DFT results

1. Pt4Tl2Bi3I3 [Cm, no. 8], 2D sheet, 1L: r2SCAN+D3(BJ) cleavage energy 0.4 J/m2